formula & symmetry & theory & ε′(633 nm) & absorptive part ε$_{2}$ of the complex permittivity for 633 nm light \\
\hline
orthorhombic AgRhMg$_{3}$ & #63 & r²SCAN & -7.0 & 10 \\
orthorhombic AlZn$_{3}$Ca$_{2}$ & #69 & r²SCAN & -13 & 8.2 \\
cubic BiPd$_{4}$La & #216 & r²SCAN & 3.2 & 20 \\
Hf2ZnP & P21/m & r²SCAN & 4.6 & 18 \\
orthorhombic Pd$_{5}$Mg$_{6}$Sb & #71 & r²SCAN & -12 & 16 \\
orthorhombic Al$_{11}$Ca$_{3}$ & #71 & r²SCAN & -3.1 & 30 \\
HfCo6Ge6 & P6/mmm & r²SCAN & 7.0 & 17 \\
tetragonal InRhMg$_{2}$Ba & #123 & r²SCAN & 9.6 & 11 \\
orthorhombic Ni$_{4}$Sc$_{2}$YGe$_{4}$ & #71 & r²SCAN & 6.8 & 20 \\
monoclinic Ga$_{2}$IrLa & #11 & r²SCAN & 0.46 & 21 \\
tetragonal Ni$_{2}$LaAsP & #129 & r²SCAN & 3.5 & 14 \\
orthorhombic In$_{3}$Sc$_{4}$Si & #25 & r²SCAN & 4.8 & 14 \\